{"formula": "CoCp(CO)2 adsorbed on bare bixbyite Y2O3(111)", "case": "associative (non-dissociative) adsorption at 0.52 nm⁻²", "xc": "r²SCAN+rVV10", "shortest bond from adsorbate Co to surface Y [Å]": 2.95, "shortest bond from adsorbate C to surface Y [Å]": 2.77, "shortest bond from adsorbate O to surface Y [Å]": 2.35, "shortest bond from adsorbate C to surface O [Å]": 1.36, "largest change in Co-C bond length on adsorption [Å]": 0.167, "largest change in C-O bond length on adsorption [Å]": 0.100}